DFT results

| Compound | Space group | Case | Theory | Remark | Specific Sharvin conductance, (001) plane [×10¹⁵ S/m²] | Specific Sharvin conductance, (100) plane [×10¹⁵ S/m²] | Specific Sharvin conductance, (010) plane [×10¹⁵ S/m²] | Specific Sharvin conductance, (110) plane [×10¹⁵ S/m²] | Specific Sharvin conductance, (101) plane [×10¹⁵ S/m²] | Specific Sharvin conductance, (011) plane [×10¹⁵ S/m²] |
|---|---|---|---|---|---|---|---|---|---|---|
| InNi₂Lu₂ | Cmmm | a < b setting | RPBE | not checked against measurements | 0.532 | 0.607 | 0.330 | 0.604 | 0.656 | 0.537 |